DFT results

Crystal; Symmetry; Functional; Remark; Result
NdTeCl; P4/nmm, tetragonal; hybrid DFT (HSE06); -; "σ_aa/τ at zero doping and T = 600 K 0.00044 ×10¹⁸ per Ω m s; σ_aa/τ at zero doping and T = 900 K 0.020 ×10¹⁸ per Ω m s; undoped electrical conductivity over relaxation time along the c axis at 600 K 0.00011 ×10¹⁸ per Ω m s; undoped electrical conductivity over relaxation time along the c axis at 900 K 0.0049 ×10¹⁸ per Ω m s"
mercury cadmium telluride HgCd₂Te₃; Cmc2₁, orthorhombic; r2SCAN with spin–orbit coupling; The undoped crystal's own electrons and holes change the coefficient by 10 μV/K or more up to 10¹⁸ per cm³ at 600 K and up to 10¹⁹ at 900 K, and the second set's often at heavier doping and lower temperature too. Those values, of which some even have their sign reversed, hang on the gap, and on giving electrons and holes the same relaxation time. r2SCAN usually makes a gap too narrow. HSE06 gives these bands a gap of 0.76 eV; "ratio of electrical conductivity to relaxation time at 300 K without doping 0.00017 ×10¹⁸ per Ω m s; ratio of electrical conductivity to relaxation time at 600 K without doping 0.037 ×10¹⁸ per Ω m s; ratio of electrical conductivity to relaxation time at 900 K without doping 0.27 ×10¹⁸ per Ω m s"
Sc3OsC4; C2/m; HSE06 with spin–orbit coupling; -; "intrinsic electrical conductivity in the most conductive direction divided by the relaxation time at 300 K 260 ×10¹⁸ per Ω m s; intrinsic electrical conductivity in the most conductive direction divided by the relaxation time at 600 K 260 ×10¹⁸ per Ω m s; intrinsic electrical conductivity in the most conductive direction divided by the relaxation time at 900 K 260 ×10¹⁸ per Ω m s; undoped electrical conductivity normalised by relaxation time τ (second principal axis, 300 K) 100 ×10¹⁸ per Ω m s; undoped electrical conductivity normalised by relaxation time τ (second principal axis, 600 K) 98 ×10¹⁸ per Ω m s; undoped electrical conductivity normalised by relaxation time τ (second principal axis, 900 K) 96 ×10¹⁸ per Ω m s"
AgAsS; Pnma, orthorhombic; r2SCAN with spin–orbit coupling; The undoped crystal's own electrons and holes change the coefficient by 10 μV/K or more up to 10¹⁸ per cm³ at 300 K, up to 10¹⁹ at 600 K and up to 10²⁰ at 900 K, and the second set's often at heavier doping and lower temperature too. Those values, of which some even have their sign reversed, hang on the gap, and on giving electrons and holes the same relaxation time. r2SCAN usually makes a gap too narrow. HSE06 gives these bands a gap of 0.60 eV; "undoped electrical conductivity over relaxation time along the c axis at 300 K 0.083 ×10¹⁸ per Ω m s; undoped electrical conductivity over relaxation time along the c axis at 600 K 0.57 ×10¹⁸ per Ω m s; undoped electrical conductivity over relaxation time along the c axis at 900 K 1.4 ×10¹⁸ per Ω m s"
MoTe2; P21/m; r2SCAN with spin–orbit coupling; The undoped crystal's own electrons and holes change the coefficient by 10 μV/K or more up to 10²⁰ per cm³ at 300 K, up to 10²¹ at 600 K and up to 10²¹ at 900 K, and the second set's often at heavier doping and lower temperature too. Those values, of which some even have their sign reversed, hang on the overlap, and on giving electrons and holes the same relaxation time. r2SCAN can close a real gap. HSE06 gives these bands no gap; "ratio of electrical conductivity to relaxation time at 300 K without doping 12 ×10¹⁸ per Ω m s; ratio of electrical conductivity to relaxation time at 600 K without doping 19 ×10¹⁸ per Ω m s; ratio of electrical conductivity to relaxation time at 900 K without doping 26 ×10¹⁸ per Ω m s"
InI; Cmcm; HSE06 with spin–orbit coupling; -; ratio of electrical conductivity to relaxation time at 900 K without doping 0.0013 ×10¹⁸ per Ω m s
Ca₂ZnSbN; P4/mmm, tetragonal; r2SCAN with spin–orbit coupling; The undoped crystal's own electrons and holes change the coefficient by 10 μV/K or more up to 10²¹ per cm³ at 300 K, up to 10²¹ at 600 K and up to 10²¹ at 900 K, and the second set's often at heavier doping and lower temperature too. Those values hang on the overlap, and on giving electrons and holes the same relaxation time. r2SCAN can close a real gap. HSE06 gives these bands no gap; "σ_aa/τ at zero doping and T = 300 K 38 ×10¹⁸ per Ω m s; σ_aa/τ at zero doping and T = 600 K 38 ×10¹⁸ per Ω m s; σ_aa/τ at zero doping and T = 900 K 39 ×10¹⁸ per Ω m s; undoped electrical conductivity over relaxation time along the c axis at 300 K 130 ×10¹⁸ per Ω m s; undoped electrical conductivity over relaxation time along the c axis at 600 K 130 ×10¹⁸ per Ω m s; undoped electrical conductivity over relaxation time along the c axis at 900 K 140 ×10¹⁸ per Ω m s"
BiCuPtS3; P212121; r2SCAN with spin–orbit coupling; The undoped crystal's own electrons and holes change the coefficient by 10 μV/K or more up to 10¹⁹ per cm³ at 600 K and up to 10²⁰ at 900 K, and the second set's often at heavier doping and lower temperature too. Those values, of which some even have their sign reversed, hang on the gap, and on giving electrons and holes the same relaxation time. r2SCAN usually makes a gap too narrow. HSE06 gives these bands a gap of 0.96 eV; "ratio of electrical conductivity to relaxation time at 300 K without doping 0.00027 ×10¹⁸ per Ω m s; ratio of electrical conductivity to relaxation time at 600 K without doping 0.071 ×10¹⁸ per Ω m s; ratio of electrical conductivity to relaxation time at 900 K without doping 0.55 ×10¹⁸ per Ω m s"